Mn<sub>3</sub>PtO (P-4m2) (uniaxially strained by +0.8% along [110]) was studied in MACE-MPA-0 (machine-learned potential) (remark: doubtful), where its strain energy equals 0.179 meV per atom and its applied uniaxial stress (σ > 0 for tension) equals 0.462 GPa. KLiPbN<sub>2</sub> (P-4m2) was studied in DFT-HSE06, where its computed lowest direct band-gap energy E<sub>dir</sub> equals 0.949 eV. Within DFT-PBE, HfSnSe<sub>4</sub> (Cmmm) is found to have a mean atomic volume of 27.5 Å³ per atom. Within DFT-PBEsol, a 2D sheet of VAsI (remark: doubtful) is found to have a WF of 4.51 eV.